At the PBEsol level, the Σ51 (1 1 10)[1-10] symmetric tilt grain boundary in bcc Mo (remark: not checked against measurements) shows a work of separation (W_sep) of 5.41 J/m2.